When nickel monoaluminide (NiAl) (space group #166) is calculated with PBE, the density of states within about 0.4 eV of the Fermi energy is 0.441 states/eV per atom, the directionally averaged bare plasma frequency is 7.173 eV, the Drude plasma frequency for light polarized in the basal plane is 7.194 eV, the free-carrier plasma energy in the c direction is 7.129 eV, the ⟨ρλ⟩ (orientational average) is 7.342 10⁻¹⁶ Ω m² and the ρ$_{0λ}$ within the basal plane is 7.297 10⁻¹⁶ Ω m².